* aqueous cleavage of the Si-O bond of Si(OH)2-O in the ring Si(OH)2O(SiH2O)4 (a cluster model of SiO2) by HF2⁻ with NH4⁺, 3 additional explicit water molecules, 1 M preassociated etchant, associative pathway: ωB97M-V/SMD//B3LYP-D4 (remark: this method missed its lab check) E_el(product complex) − E_el(separated reactants) -56.1 kJ/mol
* the aqueous cleavage of the Ge-O bond of Ge(OH)3-OSiH3 (a cluster model of SiGe's oxide) by H3PO4, 4 further explicit waters, etchant at 1 mol/L, associative path: ωB97M-V/SMD//B3LYP-D4 (remark: this method missed its lab check) E_el(product complex) − E_el(separated reactants) -47.1 kJ/mol
* breaking of the Si-O bond of SiF₃-OGe(OH)₃ by water with H₃PO₄ helping, in aqueous solution, a cluster model of SiGe's oxide, 3 additional explicit water molecules, 1 M etchant, associative mechanism: ωB97M-V/SMD//B3LYP-D4 (remark: this method missed its lab check) E_el(product complex) − E_el(separated reactants) -46.4 kJ/mol
* aqueous-phase scission of the germanium–oxygen bond in Ge(OGeH₃)(OH)₂-OGeH₃ (a molecular model for GeO₂) by the HF₂⁻ ion, 3 additional explicit water molecules, 1 M etchant, associative mechanism: ωB97M-V/SMD//B3LYP-D4 (remark: this method missed its lab check) E_el(product complex) − E_el(separated reactants) -92.9 kJ/mol
* the aqueous cleavage of the Ti-O bond of Ti(OSiH3)2(OH)-OSiH3 (a cluster model of a silicate of Ti) by HF, 3 further explicit waters, etchant at 1 mol/L, a path on which the metal first binds the new group: ωB97M-V/SMD//B3LYP-D4 (remark: this method missed its lab check; includes the metal's uptake of water; the metal may hold too few waters; forms with a further bridge, which can be much lower, were left out) E_el(product complex) − E_el(separated reactants) -85.3 kJ/mol
* aqueous-phase scission of the tin–oxygen bond in Sn(OH)₃-OSn(OH)₃ (a molecular model for SnO₂) by the HF₂⁻ ion, 1 M etchant, 2 more waters treated explicitly, bond from the metal to the incoming group forms first: ωB97M-V/SMD//B3LYP-D4 (remark: this method missed its lab check; includes the metal's uptake of water; the metal may hold too few waters; forms with a further bridge, which can be much lower, were left out) E_el(product complex) − E_el(separated reactants) -182.9 kJ/mol
* water attack facilitated by H₃PO₄(aq) on the SiN_x model cluster Si(OH)₃-NHSiF₃ with rupture of the Si–N bond, 3 additional explicit water molecules, 1 M etchant, associative mechanism: ωB97M-V/SMD//B3LYP-D4 (remark: this method missed its lab check) E_el(product complex) − E_el(separated reactants) -79.9 kJ/mol
* Si–O bond cleavage in Si(OSiH₃)(OH)F-OSiH₃ (SiO₂ cluster model) by HF with HCl in aqueous solution, 3 additional explicit water molecules, 1 M preassociated etchant, associative pathway: ωB97M-V/SMD//B3LYP-D4 (remark: this method missed its lab check) E_el(product complex) − E_el(separated reactants) -61.3 kJ/mol
* the aqueous cleavage of the Ge-O bond of Ge(OH)3-OGe(OH)3 (a cluster model of GeO2) by acid hydrolysis with H3O⁺, 2 further explicit waters, etchant at 1 mol/L, associative path: ωB97M-V/SMD//B3LYP-D4 (remark: this method missed its lab check; probably too high, as the hydronium must stay beside the bond) E_el(product complex) − E_el(separated reactants) -44.3 kJ/mol
* attack of aqueous F⁻ that breaks the Si–Si bond of the SiGe cluster model Si(OH)₃-Si(GeH₃)₃, 3 additional explicit water molecules, 1 M etchant, associative mechanism: ωB97M-V/SMD//B3LYP-D4 (remark: this method missed its lab check) E_el(product complex) − E_el(separated reactants) -142.2 kJ/mol
* cleavage by aqueous H₃PO₄ of the Si–N bond of Si(NH₂)₂-NH in cyclic Si(NH₂)₂NH(SiH₂NH)₃, a cluster model for silicon nitride, 3 additional explicit water molecules, 1 M etchant, associative mechanism: ωB97M-V/SMD//B3LYP-D4 (remark: this method missed its lab check) E_el(product complex) − E_el(separated reactants) -182.7 kJ/mol
* aqueous-phase scission of the molybdenum–oxygen bond in MoO₂(OH)-OMoO₂OH (a molecular model for MoO₃) by the HF₂⁻ ion, 1 M etchant, 6 more waters treated explicitly, bond from the metal to the incoming group forms first: ωB97M-V/SMD//B3LYP-D4 (remark: this method missed its lab check; includes the metal's uptake of water; the metal may hold too few waters; forms with a further bridge, which can be much lower, were left out) E_el(product complex) − E_el(separated reactants) -115.6 kJ/mol
* HF-induced Si–Si bond scission in the silicon model cluster Si(OH)₃–SiF₃ in the aqueous phase, 3 additional explicit water molecules, 1 M etchant, associative mechanism: ωB97M-V/SMD//B3LYP-D4 (remark: this method missed its lab check) E_el(product complex) − E_el(separated reactants) -182.2 kJ/mol
* aqueous-phase Si–N bond breaking by H₃PO₄ in silicon nitride modeled by the SiF₃-N(SiH₃)₂ cluster, no extra explicit H2O, [etchant] = 1 M, associative mechanism: ωB97M-V/SMD//B3LYP-D4 (remark: this method missed its lab check) E_el(product complex) − E_el(separated reactants) -52.7 kJ/mol
* aqueous-phase scission of the germanium–silicon bond in Ge(SiH₃)(OH)₂-SiH₃ (a molecular model for SiGe) by the OH⁻ ion, no extra explicit H2O, [etchant] = 1 M, associative mechanism: ωB97M-V/SMD//B3LYP-D4 (remark: this method missed its lab check; with so few waters the separated reactants lie too high, so the etchant seems too reactive) E_el(product complex) − E_el(separated reactants) -77.1 kJ/mol
* Zr-O bond breaking by HF(aq) in ZrO₂ modeled as a Zr(OH)₃-OZr(OH)₃ cluster, no further explicit waters, etchant at 1 mol/L, a path on which the metal first binds the new group: ωB97M-V/SMD//B3LYP-D4 (remark: this method missed its lab check; includes the metal's uptake of water; the metal may hold too few waters; forms with a further bridge, which can be much lower, were left out) E_el(product complex) − E_el(separated reactants) -68.8 kJ/mol